DFT results

| Compound | System | Method | Remark | Result |
|---|---|---|---|---|
| a-In-Ga-O (cation ratio In:Ga = 1:5) | O atom (neighbours Ga at 1.80 Å (which has 4 O), Ga at 1.83 Å (4 O), Ga at 2.00 Å (5 O)), quenched, defect-free, sample ID 7, 1 eV broadening applied, energy calibrant: measured ZnO peak | LAK with a full core hole on r2SCAN geometries | such values missed their lab check; a learned potential made the glass | O K-edge absorption threshold (taken at a cross-section of 0.25 Mb) 532.89 eV; O K-edge XAS centroid (528–548 eV) 539.03 eV; photon energy of the 1st of 4 absorption maxima at the oxygen K edge 534.7 eV; hν at the 2nd of 4 O K-edge absorption maxima 536.1 eV; O K-edge XANES peak position (peak 3 of 4) 539.3 eV; energy position of peak 4 of 4 in the O K-edge X-ray absorption near-edge structure 544.1 eV |
| carbon on the oxygen site near the interface of a-HfO2 on a-InGaZn4O7 | in the amorphous HfO2, 0.2 Å away from interface 1 | HSE06 | one site in one model; one charge is only metastable; includes a wider rearrangement of the stack; an unsure charge correction; its depth differs with its charge; this method missed its lab check | E(+6/+5) − E_V, with E_V of amorphous InGaZn4O7 3.13 eV |
| a single Os adatom on bare MgO(100) | - | HSE06//r2SCAN+rVV10 | the same calculation in r2SCAN+rVV10 missed its lab check on barriers; functionals disagree on its spin | hopping barrier along the easiest diffusion direction 0.565 eV |
| tetragonal GeO2 | S_{i} migration, path: the lowest for long-range travel along one line, charge 0 | r2SCAN | a rival form or path lies close; not checked against measurements | diffusion barrier at -1.5% volume change under isotropic (hydrostatic) strain 0.756 eV; diffusion barrier at +1.5% volume change under isotropic (hydrostatic) strain 0.843 eV; migration barrier E_m (ε_biaxial = -2%, (001) plane) 0.510 eV; migration barrier E_m (ε_biaxial = +2%, (001) plane) 1.058 eV; E_m under [100] uniaxial stress at -1% strain (most favourable orientation) 0.852 eV; E_m under [100] uniaxial stress at +1% strain (most favourable orientation) 0.923 eV |